[r²SCAN] Ti8Hg4Mg8O11 (R-3m): density = 6.73 g/cm3, decomposition energy (negative if stable) = 48 meV atom⁻¹, cohesive energy per atom = 4.80 eV atom⁻¹, D(EF) = 0.24 per eV per atom